compound	space group	system	theory	remark	result
Ni5Cr	P-62m	(10-10)-oriented surface, 14.7 Å slab	PBEsol	-	specific surface energy 2.83 J m⁻²
RuLi2Br6	P-31m	freestanding sheet, 2 ML	LDA	-	magnetic moment 0.22 μ_B/atom
AgPd7Al	Imm2	-	MACE-MPA-0 (machine-learned potential)	-	bulk modulus B 141 GPa
Tl2AgPdCl6	Fm-3m	V_Tl^{×} center, 40-site supercell, all Δμ = 0 relative to the elemental phases	PET-OMat-S (machine-learned potential)	-	E_f 1.88 eV
NbBa2N3	C2/c	V_Nb^{×} center, supercell of 24 atoms	r²SCAN	doubtful	largest atomic spin magnetic moment 1.569 μB
WTi2O6	-	(10-10) film, about 13 Å thick (on the ordered crystal's own axes), with Nb for the outermost Ti	HSE06	-	density of states N(E) averaged over approximately E_F ± 0.2 eV 0.337 states/eV per atom
InNi3	I4/mmm	-	r²SCAN	doubtful: the average over energy may be far from the value at the Fermi level itself, and can even change the other way	density of states N(E) averaged over approximately E_F ± 0.2 eV 1.359 states/eV per atom
SrS3	P-42_1m	(100)-oriented surface, 6.7 Å slab	evGW0@PBEsol	-	calculated direct band gap 3.860 eV
Pt3Pd5	R-3m	Ni substituting for Pd (site 3 of 3), 1 in 20	MACE-MPA-0 (machine-learned potential)	-	energy of substitution 0.00 eV
Mo2Mn2VCo	C2/m	-	SG4	-	cell volume per atom 12.3 A^3/atom
Na10SrSn12	I-43m	neutral Na vacancy (16-fold site), 46-atom cell, from the pure elements	MACE-MPA-0 (machine-learned potential)	-	E_f 1.11 eV
AlWO4	C2/m	Sc_W center, 1 out of 6	HSE06	doubtful: it includes the strain energy of another functional's geometry	energy of substitution -2.84 eV
Al6Rh2NiCo2Ru	Pmm2	-	r²SCAN	-	crystallographic density D_x 7.207 g cm⁻³; average nearest-neighbour interatomic distance 2.499 Å; a 2.939 Å; cell length b 5.831 Å; c lattice constant 8.676 Å; average distance from Ni to its 14 nearest neighbors 2.702 Å
La3P2	R-3m	(11-20)-oriented surface, 4.1 Å slab	r²SCAN	-	specific surface energy 0.93 J m⁻²
Ga3In4As3Sb4	P1	Se_As center (next to 4 In), 1 out of 6	r2SCAN+D3(BJ)	-	calculated energy gap between occupied and unoccupied states 0.000 eV
Ni4PtFeMn2	Cmmm	-	PBEsol	doubtful: it relaxed to a cell whose proportions differ from the given one's by over 8%	magnetic moment 1.34 μ_B/atom